1. Rb2TlInSe4 (I-42m): r2SCAN meta-GGA magnetization M 0.00 μB per atom
2. Al$_{6}$(C$_{3}$H$_{8}$N$_{6}$)F$_{20}$·2H$_{2}$O (P1), gap: HSE06, wavelength: 200, thickness: 500: r²SCAN+rVV10 with independent particles and HSE06's gap, where absorption reaches 1 per μm E(α = 1 μm⁻¹) 5.92 eV